Calculated properties

r2SCAN gives an oP10-chromium tetraboride(100) slab (terminated by B over B and B and, on the other side, terminated by Cr over B) an averaged surface energy E_surf of 3.94 J/m^2 and a half the trace of the mean surface stress tensor (tensile positive) of 0.1 N/m.
r²SCAN+rVV10 predicts that the (0001) face of Bi₈Te₉ (bismuth telluride) (space group #166) (terminated by Te over Bi, Te, Bi, Te, Te, Bi, Te, Bi, Te and Bi and, on the other side, terminated by Te over Bi, Te, Bi, Te and Bi) has an averaged surface energy E_surf of 0.16 J/m^2, a cleavage energy of 19.5 meV/Å^2 and a half the trace of the mean surface stress tensor (tensile positive) of 0.2 N/m.